First-principles data

* Ba7In(BO3)6 (R-3): r2SCAN B quadrupolar coupling magnitude 2.56 MHz, position of the highest-frequency peak in the boron NQR spectrum 1.29 MHz
* TlMgMnCl5 (C2/c): HSE06 size of the largest magnetic moment inside any manganese atomic sphere 4.35 μ_B
* C15 HfCo2 (Fd-3m): r2SCAN Curie temp. 592 K, MFA critical temperature Tc 891 K, Curie–Weiss temperature 891 K, bandwidth of spin-wave excitations 632 meV
* monoclinic K3Nd2SmSe6 (#12): r2SCAN+rVV10 electron band mass 0.53 m0
* Zr3CNS (P-3m1): r2SCAN unscreened plasma frequency 3.11 eV, square root of the mean-square Fermi velocity 4.30 ×10⁵ m/s, resistivity–mean free path product (ρλ) 23.8 ×10⁻¹⁶ Ω m², smallest intraband plasma frequency 2.90 eV, largest intraband plasma frequency 3.21 eV, figure of merit ρλ along the optimal transport axis 22.2 ×10⁻¹⁶ Ω m²
* triclinic CuInI3Br (#1): r2SCAN+rVV10 shifted to the HSE06 gap calculated energy difference ΔE (absorption onset minus band gap) 0.06 eV, optical absorption edge at 10 μm⁻¹ (direct transitions only) 2.97 eV, direct contribution to the absorption coefficient at 589 nm 0.00 per μm, photovoltaic efficiency limit of a 0.5 μm film from direct optical transitions 12.1 %
* Pa3PuO8 (Pm-3m): r2SCAN+U magnetic moment 0.58 μB/atom
* tetragonal ordered VW0.8Mo0.2 (#123): r2SCAN unscreened plasma frequency 7.11 eV, square root of the mean-square Fermi velocity 5.77 ×10⁵ m/s, resistivity–mean free path product (ρλ) 6.56 ×10⁻¹⁶ Ω m², smallest intraband plasma frequency 6.36 eV, largest intraband plasma frequency 7.46 eV, figure of merit ρλ along the optimal transport axis 5.92 ×10⁻¹⁶ Ω m²